{"formula": "indium gallium oxide (amorphous, 1 In per 2 Ga)", "case": "Ga atom (neighbours O at 1.82, 1.88, 1.91 and 1.92 Å; nearest metal Ga at 2.99 Å; 2.25 Å from the defect) at an O vacancy (charge +2; the missing O was bonded to 3 Ga; nearest metals Ga at 2.0 Å, Ga at 2.1 Å, Ga at 2.2 Å, In at 3.2 Å and Ga at 3.7 Å)", "xc": "r2SCAN meta-GGA", "remark": "not checked against measurements; a learned potential made the glass; includes a lasting rearrangement of the glass; without the cell's charged background, about 0.2 eV higher per unit of positive charge; with the core hole its sign may differ", "initial-state ΔBE(Ga 1s) vs. the Ga mean in the defect-free film [eV]": 0.90, "Ga 1s binding energy shift without final-state effects, relative to the same atom in the absence of the defect [eV]": 0.81}
{"formula": "amorphous mixed oxide of indium, gallium and zinc in the atomic proportions 4:1:1", "case": "Ga atom (bonded to 4 O; 3.73 Å from the defect) at interstitial H (charge -1; as H on metal; nearest metals In at 1.8 Å, In at 2.1 Å, Zn at 3.0 Å, In at 3.1 Å and In at 3.4 Å)", "xc": "r2SCAN meta-GGA", "remark": "not checked against measurements; a learned potential made the glass; usually not the lowest form at this charge; without the cell's charged background, about 0.2 eV higher per unit of positive charge; with the core hole its sign may differ", "initial-state ΔBE(Ga 1s) vs. the Ga mean in the defect-free film [eV]": -0.43, "Ga 1s binding energy shift without final-state effects, relative to the same atom in the absence of the defect [eV]": -0.37}
{"formula": "a-InGaZnO4 at a low density of 5.53 g/cm³", "case": "Ga atom (bonded to 4 O; 3.88 Å from the defect) at an O vacancy holding two H (charge 0; as two H on metals; the missing O was bonded to 3 In and 1 Ga; nearest metals Ga at 1.9 Å, In at 2.3 Å, In at 2.4 Å, In at 2.8 Å and Zn at 3.3 Å)", "xc": "r2SCAN meta-GGA", "remark": "not checked against measurements; a learned potential made the glass; includes a lasting rearrangement of the glass; with the core hole its sign may differ", "initial-state ΔBE(Ga 1s) vs. the Ga mean in the defect-free film [eV]": 0.16, "Ga 1s binding energy shift without final-state effects, relative to the same atom in the absence of the defect [eV]": -0.14}
{"formula": "indium gallium oxide (amorphous, 1 In per 5 Ga)", "case": "Ga atom (bonded to 5 O; 3.49 Å from the defect) at an O vacancy holding one H (charge +1; as H on metal; the missing O was bonded to 1 In and 2 Ga; nearest metals Ga at 1.9 Å, Ga at 2.1 Å, In at 2.2 Å, Ga at 3.6 Å and Ga at 3.6 Å)", "xc": "r2SCAN meta-GGA", "remark": "not checked against measurements; a learned potential made the glass; without the cell's charged background, about 0.2 eV higher per unit of positive charge; with the core hole its sign may differ", "initial-state ΔBE(Ga 1s) vs. the Ga mean in the defect-free film [eV]": 0.12, "Ga 1s binding energy shift without final-state effects, relative to the same atom in the absence of the defect [eV]": 0.15}
{"formula": "Ga2O3 in the amorphous state", "case": "Ga atom (bonded to 5 O; 2.65 Å from the defect) at interstitial H (charge +1; as a hydroxyl; nearest metals Ga at 2.4 Å, Ga at 2.7 Å, Ga at 3.1 Å, Ga at 3.3 Å and Ga at 3.3 Å)", "xc": "r2SCAN meta-GGA", "remark": "not checked against measurements; a learned potential made the glass; without the cell's charged background, about 0.2 eV higher per unit of positive charge; with the core hole its sign may differ", "initial-state ΔBE(Ga 1s) vs. the Ga mean in the defect-free film [eV]": 0.34, "Ga 1s binding energy shift without final-state effects, relative to the same atom in the absence of the defect [eV]": 0.08}
{"formula": "amorphous Ga-Zn oxide (Ga:Zn = 1:5)", "case": "Ga atom (bonded to 4 O; 3.95 Å from the defect) at interstitial H (charge +1; as a hydroxyl; nearest metals Zn at 2.6 Å, Zn at 2.6 Å, Zn at 2.7 Å, Zn at 3.1 Å and Ga at 3.4 Å)", "xc": "r2SCAN meta-GGA", "remark": "not checked against measurements; a learned potential made the glass; includes a lasting rearrangement of the glass; without the cell's charged background, about 0.2 eV higher per unit of positive charge; with the core hole its sign may differ", "initial-state ΔBE(Ga 1s) vs. the Ga mean in the defect-free film [eV]": -0.22, "Ga 1s binding energy shift without final-state effects, relative to the same atom in the absence of the defect [eV]": -0.07}
{"formula": "amorphous mixed oxide of indium, gallium and zinc in the atomic proportions 3:2:1", "case": "Ga atom (neighbours O at 1.81, 1.82, 1.85 and 1.88 Å; nearest metal Ga at 2.93 Å), defect-free, quenched sample 4", "xc": "r2SCAN meta-GGA", "remark": "not checked against measurements; a learned potential made the glass", "initial-state ΔBE(Ga 1s) vs. the Ga mean in the defect-free film [eV]": -0.02}
{"formula": "indium gallium oxide (amorphous, 3 In per 1 Ga)", "case": "Ga atom (bonded to 4 O; 3.41 Å from the defect) at an O vacancy holding one H (charge +1; as H on metal; the missing O was bonded to 3 In and 1 Ga; nearest metals Ga at 1.8 Å, In at 2.2 Å, In at 2.3 Å, In at 2.8 Å and Ga at 3.4 Å)", "xc": "r2SCAN meta-GGA", "remark": "not checked against measurements; a learned potential made the glass; without the cell's charged background, about 0.2 eV higher per unit of positive charge; with the core hole its sign may differ", "initial-state ΔBE(Ga 1s) vs. the Ga mean in the defect-free film [eV]": 0.09, "Ga 1s binding energy shift without final-state effects, relative to the same atom in the absence of the defect [eV]": 0.22}
{"formula": "gallium zinc oxide (amorphous, 2 Ga per 1 Zn)", "case": "Ga atom (bonded to 4 O; 2.51 Å from the defect) at interstitial H (charge -1; as H on metal; nearest metals Ga at 1.5 Å, Ga at 2.5 Å, Ga at 2.8 Å, Ga at 3.0 Å and Ga at 3.1 Å)", "xc": "r2SCAN meta-GGA", "remark": "not checked against measurements; a learned potential made the glass; usually not the lowest form at this charge; without the cell's charged background, about 0.2 eV higher per unit of positive charge; with the core hole its sign may differ", "initial-state ΔBE(Ga 1s) vs. the Ga mean in the defect-free film [eV]": 0.15, "Ga 1s binding energy shift without final-state effects, relative to the same atom in the absence of the defect [eV]": 0.06}
{"formula": "amorphous mixed oxide of indium, gallium and zinc in the atomic proportions 1:4:1", "case": "Ga atom (bonded to 5 O; 3.14 Å from the defect) at interstitial H (charge -1; as H on metal; nearest metals Zn at 1.8 Å, In at 1.9 Å, Ga at 2.9 Å, Zn at 2.9 Å and In at 3.1 Å)", "xc": "r2SCAN meta-GGA", "remark": "not checked against measurements; a learned potential made the glass; usually not the lowest form at this charge; without the cell's charged background, about 0.2 eV higher per unit of positive charge; with the core hole its sign may differ", "initial-state ΔBE(Ga 1s) vs. the Ga mean in the defect-free film [eV]": -0.16, "Ga 1s binding energy shift without final-state effects, relative to the same atom in the absence of the defect [eV]": -0.10}
{"formula": "amorphous Ga-Zn oxide (Ga:Zn = 5:1)", "case": "Ga atom (bonded to 4 O; 2.68 Å from the defect) at an O vacancy (charge +2; the missing O was bonded to 3 Ga; nearest metals Ga at 2.0 Å, Ga at 2.1 Å, Ga at 2.7 Å, Ga at 2.7 Å and Zn at 3.2 Å)", "xc": "r2SCAN meta-GGA", "remark": "not checked against measurements; a learned potential made the glass; without the cell's charged background, about 0.2 eV higher per unit of positive charge; with the core hole its sign may differ", "initial-state ΔBE(Ga 1s) vs. the Ga mean in the defect-free film [eV]": 0.27, "Ga 1s binding energy shift without final-state effects, relative to the same atom in the absence of the defect [eV]": 0.29}
{"formula": "indium gallium oxide (amorphous, 2 In per 1 Ga)", "case": "Ga atom (neighbours O at 1.80, 1.84, 1.86 and 1.94 Å; nearest metal In at 3.11 Å; 3.66 Å from the defect) at an O vacancy (charge +2; the missing O was bonded to 4 In; nearest metals In at 1.8 Å, In at 2.3 Å, In at 2.5 Å, In at 2.8 Å and Ga at 3.5 Å)", "xc": "r2SCAN meta-GGA", "remark": "not checked against measurements; a learned potential made the glass; includes a lasting rearrangement of the glass; without the cell's charged background, about 0.2 eV higher per unit of positive charge; with the core hole its sign may differ", "initial-state ΔBE(Ga 1s) vs. the Ga mean in the defect-free film [eV]": 0.28, "Ga 1s binding energy shift without final-state effects, relative to the same atom in the absence of the defect [eV]": 0.45}